Compound	Space group	Case	Method	Result	experimental value
Zn3S2Se	Imm2	(0 1 0) slab, thickness t = 5.8 Å	DFT-r2SCAN	mean distance to the nearest neighbour 2.297 Å; distance between the film's outermost nuclei 4.107 Å; shortest distance between two atoms 2.258 Å	-
Ru2Al3	I4/mmm	Ga substituting for Al (next to 9 Al and 5 Ru), 16.7% Ga	DFT-PBE	lattice constant a 3.104 Å; lattice constant c 14.37 Å; mean distance from the doped site to its 14 nearest neighbours 2.795 Å; change in volume per atom 0.337 %	-
alpha-Ga2O3	R-3c	(0001) slab, thickness t = 4.5 Å	rVV10	ionization potential 6.31 eV	-
Zr3N2	R-3c	(0001) surface, 10.4 Å film	revPBE	density of states within about 0.2 eV of the Fermi level 0.739 states/eV per atom	-
Al3GaAs4	P-43m	-	GW (G₀W₀@PBE)	calculated band gap 1.83 eV	Ga0.25Al0.75As (alloy, F-43m): band gap 2.0 eV (300 K, indirect, Schottky barrier photoresponse)
LiSi2N3	Cmc2_1	(1 1 0) slab, thickness t = 13.8 Å	PET-OMAD-S (machine-learned potential)	surface energy 1.75 J/m2	-
NbTiO4	Cmmm	(100) surface, 6.6 Å film	DFT-PBE	calculated band gap 0.00 eV	-
Th3Tl5	Cmcm	substitutional Au on the Tl site (Au_Tl) (site 2 of 3), site fraction 1/20	DFT-r2SCAN	substitution energy -0.78 eV	-